HISS gives T′-La2CuO4 (I4/mmm) (biaxially strained by +3% in the (110) plane, cell otherwise fixed) a lowest zone-centre optic mode frequency (negative when imaginary) of 101.4 1/cm.

PBEsol predicts that Te2SeSO8 (Cm) ((010) in-plane biaxial strain of +1%) has a lowest zone-centre optic mode frequency (negative when imaginary) of -58.54 1/cm, a mean high-frequency relative permittivity of 4.678 and a n_avg (long-wavelength limit, mean over directions) of 2.163.